Calculated properties

When the band of the C-H stretch of CH2 bonded to C and N (the higher in wavenumber of 2 such; 2 modes per cell) at the reacting site after the step Si-H* + Hf(NEtMe)4 → Si-Hf(NEtMe)3* + HNEtMe on Si0.5Ge0.5(100)-(2×1), with one H on each dimer atom (1.2 nm² cell) is calculated with r²SCAN+rVV10 (remark: not checked against measurements; one random arrangement of the alloy; the product may have lower forms), the infrared band strength per cell for out-of-plane polarisation is 4.0 km/mol. We ran HSE06 on an interstitial cobalt atom (Coᵢ) in gamma-indium monoselenide (space group No. 160) (remark: a lower state may be missing; less sure for a partly filled d or f shell; a charge may not be stable; this method missed its lab check) and found that its (2+/+) level relative to the valence band maximum is 0.06 eV and its (2+/+) level's depth below the conduction band minimum is 1.08 eV. We ran r²SCAN+rVV10 on the etch step COF2(g) → COF (on 1 O and 1 Ti) + F (on 1 Ti) (COF2 breaking its C-F bond) on adsorbate-free anatase TiO₂(001) (lateral cell area of 1.28 nm²) (remark: the surface is metastable, as it has a lower form) and found that its ZPE(product) − ZPE(separated reactants) is 0.07 eV. We ran r²SCAN+rVV10 on 2H-MoSe₂ (P63/mmc) with a substitutional Br_Se density of 6.7×10²⁰ cm⁻³ (2.08% of the Se sublattice) (layered bulk, q = 0 dopants in a periodic supercell, cell fixed at the host r2SCAN+rVV10 lattice, dopant site 3m) (remark: not checked against measurements; the moment in the relaxation may come from a coarse k-mesh) and found that its supercell magnetic moment per dopant atom is 0.32 Bohr magnetons. We ran rev-vdW-DF2//r²SCAN+rVV10 on the reaction Sc(dmae)* + F* + Hdmae(g) → Sc(dmae)2* + HF(g) (dmae = 2-dimethylaminoethoxide) at a top Sc atom (originally bonded to 5 F) on ScF3(100) at its fivefold site (1.62 nm² cell) (remark: not checked against measurements; a state may be metastable; includes a rearrangement of the surface) and found that its ΔE of ligand uptake is -0.31 eV. When an In atom (bonded to 4 O; to 5 O without the defect; 2.29 Å from the defect) at an O vacancy (charge 0; the missing O was bonded to 2 In and 1 Ga; nearest metals In at 1.4 Å, In at 2.3 Å, Ga at 2.4 Å, In at 3.1 Å and Zn at 3.2 Å) in amorphous InGaZnO₄ quenched at 3 K/ps is calculated with r2SCAN (remark: such values missed their lab check, which had only other elements; a learned potential made the glass), the QCC C_Q for In-115 is -183 MHz and the quadrupolar asymmetry is 0.66. When a metal with a share of the trapped electrons at an O vacancy holding one H (charge -1; with two electrons trapped on metals) in amorphous mixed oxide of indium, gallium and zinc in the atomic proportions 4:2:3 is calculated with r²SCAN ΔSCF (remark: not checked against measurements; a learned potential made the glass; most sites may ionize in a larger cell; most sites are probably less stable than at charge +1), the Zn 2p ΔBE spread (1σ over the 5 selected sites that are Zn) is 0.22 eV. We ran r2SCAN on an O atom (neighbours Zn at 1.86 Å (which has 3 O), In at 2.12 Å (4 O), In at 2.15 Å (6 O); 2.6 Å from the defect) at an O vacancy with one H 2.6 Å away (charge -1; as H on metal; the missing O was bonded to 3 In; the metals nearest to the vacant site are In at 1.9 Å, In at 2.2 Å, In at 2.3 Å, In at 2.9 Å and Zn at 3.2 Å) in amorphous mixed oxide of indium, gallium and zinc in the atomic proportions 10:1:1 (remark: not checked against measurements; a learned potential made the glass; it may ionize in a larger cell; metals trap two of the electrons, and in HSE06 such forms are almost never as stable as charge +1; without the cell's charged background, about 0.2 eV higher per unit of positive charge; with the core hole its sign may differ) and found that its O 1s binding energy shift without final-state effects, relative to the O average in the defect-free film is -0.54 eV and its initial-state contribution to the O 1s binding energy shift, referenced to the same atom with no defect present is -0.80 eV.